Simulation summary

When gaseous CoCp(PH3) (name: (cyclopentadienyl)(phosphine)cobalt) is calculated with PBE0-D3(BJ)//ωB97X-D3(BJ) (remark: not checked against measurements), the vertical ionization energy is 6.43 eV, the first adiabatic ionization energy is 6.26 eV, the adiabatic electron affinity EA_ad is 0.00 eV and the vertical detachment energy of the anion is 0.34 eV. When gaseous POF (name: fluorooxophosphorus) is calculated with CCSD(T)//ωB97X-D3(BJ) (remark: not checked against measurements), the vertical ionization energy is 12.19 eV, the first adiabatic ionization energy is 11.94 eV, the electron affinity (vertical) is 0.42 eV, the adiabatic electron affinity EA_ad is 0.68 eV and the vertical detachment energy of the anion is 0.91 eV. We ran CCSD(T)//ωB97X-D3(BJ) on gaseous B(vinyl) (name: vinylboron) (remark: not checked against measurements) and found that its vertical ionization energy is 8.73 eV, its first adiabatic ionization energy is 8.63 eV, its electron affinity (vertical) is 0.17 eV, its adiabatic electron affinity EA_ad is 0.53 eV and its vertical detachment energy of the anion is 0.68 eV. When gaseous Hf(GeH3)Cl3 (name: trichloro(germyl)hafnium) is calculated with PBE0-D3(BJ)//ωB97X-D3(BJ) (remark: not checked against measurements), the vertical ionization energy is 9.60 eV, the first adiabatic ionization energy is 8.85 eV, the electron affinity (vertical) is 1.02 eV, the adiabatic electron affinity EA_ad is 1.37 eV and the vertical detachment energy of the anion is 2.11 eV.